DFT results

Crystal, Functional, Remark, Transition-state C–H bond length for the bond being broken [Å], "H–O distance in the transition state, forming bond [Å]", "abs(ν_imag) at the TS, rigid slab [cm⁻¹]", q_Bader(ads) at the TS [e], Change in forward activation energy on including zero-point energy [eV]
surface reaction CH3C(O)CHCHC(CC)CC(ads) + O(ads) → CH2C(O)CHCHC(CC)CC(ads) + OH(ads) on Ru(10-11), rev-vdW-DF2, "the barrier may be too low, as DFT didn't follow the whole path; the barrier may be far too high, as the path may not begin at the reactant's lowest pose", 1.49, 1.13, 784, -2.64, -0.13